DFT results

At the PET-MAD-S 1.6 (machine-learned potential) level, CsClF6 [R-3m, #166] (remark: without LO-TO splitting) shows a top optical phonon of 607 cm-1. According to PET-OMat-S (machine-learned potential), MoCo2Al intermetallic [Fm-3m, #225] (remark: without LO-TO splitting) has a top optical phonon of 309 cm-1. According to DFT-PBEsol, the manganese iron arsenide MnFeAs [F-43m, #216] (remark: without LO-TO splitting) has a top optical phonon of 275 cm-1. According to DFT-PBEsol, HgZn3SSe3 [Cm, #8] (remark: without LO-TO splitting) has a top optical phonon of 296 cm-1.